Simulation summary

Within r2SCAN + spin-orbit coupling, intermetallic Ta2Ru3Sn2 (R3m) (remark: The undoped crystal's own electrons and holes change the coefficient by 10 μV/K or more up to 10¹⁹ per cm³ at 600 K and up to 10¹⁹ at 900 K, and the second set's often at heavier doping and lower temperature too. Those values hang on the gap, and on giving electrons and holes the same relaxation time. HSE06 gives these bands a gap of 0.84 eV) is found to have an undoped Seebeck coefficient at 300 K of -313 uV/K, an undoped Seebeck coefficient at 600 K of -127 uV/K and an undoped Seebeck coefficient at 900 K of -16 uV/K.
Within r2SCAN + spin-orbit coupling, ScIrSi (scandium iridium silicide) (Pnma) (remark: The undoped crystal's own electrons and holes change the coefficient by 10 μV/K or more up to 10²¹ per cm³ at 300 K, up to 10²¹ at 600 K and up to 10²¹ at 900 K, and the second set's often at heavier doping and lower temperature too. Those values, of which some even have their sign reversed, hang on the overlap, and on giving electrons and holes the same relaxation time. HSE06 gives these bands no gap) is found to have a Seebeck coefficient S_a of the undoped material at 300 K of -42 uV/K, a Seebeck coefficient S_a of the undoped material at 600 K of -73 uV/K, a Seebeck coefficient S_a of the undoped material at 900 K of -88 uV/K, a Seebeck coefficient S_b of the undoped material at 300 K of -16 uV/K, a Seebeck coefficient S_b of the undoped material at 600 K of -25 uV/K and a Seebeck coefficient S_b of the undoped material at 900 K of -24 uV/K.
Within r2SCAN + spin-orbit coupling, Cu2GaAlTe4 (copper gallium aluminum telluride) (I-42m) (remark: The undoped crystal's own electrons and holes change the coefficient by 10 μV/K or more up to 10¹⁸ per cm³ at 600 K and up to 10¹⁹ at 900 K, and the second set's often at heavier doping and lower temperature too. Those values, of which some even have their sign reversed, hang on the gap, and on giving electrons and holes the same relaxation time. r2SCAN usually makes a gap too narrow. HSE06 gives these bands a gap of 0.88 eV) is found to have a Seebeck coefficient S_a of the undoped material at 300 K of -269 uV/K, a Seebeck coefficient S_a of the undoped material at 600 K of -177 uV/K, a Seebeck coefficient S_a of the undoped material at 900 K of -134 uV/K, a S_c (undoped, 300 K) of -214 uV/K, a S_c (undoped, 600 K) of -94 uV/K and a S_c (undoped, 900 K) of -44 uV/K.
Within r2SCAN + spin-orbit coupling, CuBe2GaTe4 (I-42m) (remark: The undoped crystal's own electrons and holes change the coefficient by 10 μV/K or more up to 10¹⁸ per cm³ at 900 K, and the second set's often at heavier doping and lower temperature too. Those values hang on the gap, and on giving electrons and holes the same relaxation time. r2SCAN usually makes a gap too narrow. HSE06 gives these bands a gap of 1.37 eV) is found to have a Seebeck coefficient S_a of the undoped material at 600 K of 28 uV/K, a Seebeck coefficient S_a of the undoped material at 900 K of 31 uV/K, a S_c (undoped, 600 K) of -177 uV/K and a S_c (undoped, 900 K) of -102 uV/K.
Within HSE06 + spin-orbit coupling, Ba2CaGa2As4 (barium calcium gallium arsenide) (C2/m) is found to have an intrinsic S at T = 300 K along the principal axis with the smallest σ of -266 uV/K, an intrinsic S at T = 600 K along the principal axis with the smallest σ of -196 uV/K and an intrinsic S at T = 900 K along the principal axis with the smallest σ of -135 uV/K.
Sn5O6 (P21/c) was studied in r2SCAN + spin-orbit coupling, where its undoped Seebeck coefficient at 900 K equals -277 uV/K.
MgNb2O4 (magnesium niobium oxide) (Pbcm) was studied in r2SCAN + spin-orbit coupling, where its undoped Seebeck coefficient at 900 K equals 230 uV/K.
chalcopyrite BeSiAs2 (I-42d) was studied in r2SCAN + spin-orbit coupling, where its Seebeck coefficient S_a of the undoped material at 600 K equals -38 uV/K, its Seebeck coefficient S_a of the undoped material at 900 K equals -35 uV/K, its S_c (undoped, 600 K) equals -113 uV/K and its S_c (undoped, 900 K) equals -30 uV/K.